compound; case; theory; remark; ΔEel for the reaction [eV]; ΔG_rxn (200 °C, each gas at 1 bar) [eV]; ΔG_rxn (300 °C, each gas at 1 bar) [eV]; ΔG_rxn (400 °C, each gas at 1 bar) [eV]
reaction Mo((CH3)3CN)2(N(CH3)2)2(g) + 2 SiH3N(CH3)2(g) → MoSi2(s) + 2 CH3C(CH2)CH3(g) + 2 CH3NCH2(g) + 4 HCN(g) + 9 H2(g); -; RPBE//rev-vdW-DF2; this method missed its lab check, putting depositions too far uphill; 8.15; -2.86; -4.75; -6.66
reaction Ni(acac)2(g) + 6 (CH3)2NNH2(g) → Ni(s) + 3 C2H2(g) + 12 HCN(g) + 4 CO(g) + 22 H2(g); acac: acetylacetonate; optB88-vdW//rev-vdW-DF2; this method missed its lab check, putting depositions too far uphill; 29.93; 1.08; -3.68; -8.50
reaction Co(iPr-dad)2(g) + 2 SiH3CH3(g) → CoSi2(s) + 2 CH3CCH(g) + 4 C2H4(g) + 4 HCN(g) + 8 H2(g); iPr-dad: 1,4-diisopropyl-1,4-diazabutadiene; r²SCAN+rVV10//rev-vdW-DF2; this method missed its lab check, putting depositions too far uphill; 15.43; 3.09; 0.92; -1.25
reaction ZrCpCl3(g) + 7 Al(C2H5)3(g) → ZrAl3(s) + Al(C2H5)2Cp(g) + 3 AlCl(g) + 19 C2H4(g) + 19/2 H2(g); -; rev-vdW-DF2; this method missed its lab check, putting depositions too far uphill; 21.31; 3.39; 0.24; -2.89
reaction HfCp2Cl2(g) + SiH4(g) → HfSi(s) + 2 CpH(g) + 2 HCl(g); -; rev-vdW-DF2; this method missed its lab check, putting depositions too far uphill; 3.44; 2.04; 1.75; 1.46
the reaction 9 Cu(acac)2(g) + 22 Al(CH3)3(g) → Cu9Al4(s) + 18 Al(acac)(CH3)2(g) + 30 CH3(g); acac: acetylacetonate; optB88-vdW//rev-vdW-DF2; this method missed its lab check, putting depositions too far uphill; 3.49; -7.74; -9.64; -11.54
reaction Cu(hfac)2(g) + CH3CH(CH3)OH(g) → Cu(s) + 2 Hhfac(g) + CH3C(CH3)O(g); Hhfac: hexafluoroacetylacetone (enol), hfac: hexafluoroacetylacetonate; rev-vdW-DF2; this method missed its lab check, putting depositions too far uphill; -0.32; -1.39; -1.59; -1.79
reaction Ru(CH2CHCH2)2(cod)(g) + 3 HCHO(g) → Ru(s) + 7 C2H2(g) + 3 CO(g) + 7 H2(g); cod: 1,5-cyclooctadiene; r²SCAN+rVV10//rev-vdW-DF2; this method missed its lab check, putting depositions too far uphill; 19.51; 8.07; 6.11; 4.12